r2SCAN meta-GGA gives the (001) surface plane of orthorhombic Co$_{3}$FeGe in Cmcm, No. 63 (7.9 Å film) an average nearest-neighbor distance ⟨d$_{NN}$⟩ of 2.398 angstrom, a distance between the top and bottom atomic planes of the slab of 6.324 angstrom and a smallest interatomic separation of 2.368 angstrom.
DFT (PBEsol) gives the (110) surface plane of cubic FeCo in Pm$\bar{3}$m, No. 221 (7.9 Å film) an average nearest-neighbor distance ⟨d$_{NN}$⟩ of 2.378 angstrom, a distance between the top and bottom atomic planes of the slab of 5.992 angstrom and a smallest interatomic separation of 2.332 angstrom.